First-principles data

Ba2CoF6 in P-1, at 300 K by r²SCAN+U => third-order force as a percentage of the second-order force for classical thermal displacements 23, percent of heat-carrying phonon scattering due to four-phonon processes 18, Wigner coherence term as a percentage of total κL 31
F6FeV in No. 148, T = 300 K by r²SCAN+U => third-order force as a percentage of the second-order force for classical thermal displacements 20, percent of heat-carrying phonon scattering due to four-phonon processes 9, Wigner coherence term as a percentage of total κL 7
CuLa2O6Rh in No. 148, T = 300 K by r2SCAN => third-order force as a percentage of the second-order force for classical thermal displacements 17, percent of heat-carrying phonon scattering due to four-phonon processes 23, Wigner coherence term as a percentage of total κL 25
scandium(III) telluride (Sc2Te3) in No. 148, T = 300 K by r²SCAN+rVV10 => third-order force as a percentage of the second-order force for classical thermal displacements 19, percent of heat-carrying phonon scattering due to four-phonon processes 5, Wigner coherence term as a percentage of total κL 4
Cs4Au2BiSb in Amm2, at 300 K by r²SCAN+rVV10 => third-order force as a percentage of the second-order force for classical thermal displacements 30, percent of heat-carrying phonon scattering due to four-phonon processes 17, Wigner coherence term as a percentage of total κL 22
As4Ca3 in No. 43, T = 300 K by r²SCAN+rVV10 => third-order force as a percentage of the second-order force for classical thermal displacements 21, percent of heat-carrying phonon scattering due to four-phonon processes 4, Wigner coherence term as a percentage of total κL 9
CuAu-ordered CuAlSe2 in P-4m2, at 300 K by r²SCAN+rVV10 => third-order force as a percentage of the second-order force for classical thermal displacements 20, percent of heat-carrying phonon scattering due to four-phonon processes 38, Wigner coherence term as a percentage of total κL 6
Ca3Bi2 in P-3m1, at 600 K by r²SCAN+rVV10 => third-order force as a percentage of the second-order force for classical thermal displacements 29, percent of heat-carrying phonon scattering due to four-phonon processes 19, Wigner coherence term as a percentage of total κL 13
As3Ca3Ga in No. 62, T = 600 K by r2SCAN => third-order force as a percentage of the second-order force for classical thermal displacements 28, percent of heat-carrying phonon scattering due to four-phonon processes 11, Wigner coherence term as a percentage of total κL 27
GaRhSe3 in No. 62, T = 600 K by r²SCAN+rVV10 => third-order force as a percentage of the second-order force for classical thermal displacements 22, percent of heat-carrying phonon scattering due to four-phonon processes 10, Wigner coherence term as a percentage of total κL 3
Na3ScBr6 in P-31c, at 300 K by r²SCAN+rVV10 => third-order force as a percentage of the second-order force for classical thermal displacements 28, percent of heat-carrying phonon scattering due to four-phonon processes 18, Wigner coherence term as a percentage of total κL 29
RbS2Sc in No. 166, T = 600 K by r2SCAN => third-order force as a percentage of the second-order force for classical thermal displacements 27, percent of heat-carrying phonon scattering due to four-phonon processes 14, Wigner coherence term as a percentage of total κL 7